Calculated properties

[DFT-PBEsol] Al3GaP2N2 (Cmc21, no. 36) (remark: doubtful: it includes the strain energy of another functional's geometry): ΔH_mix relative to Al3GaN4 (P63mc) and Al3GaP4 (P63mc) = 181.3 meV/atom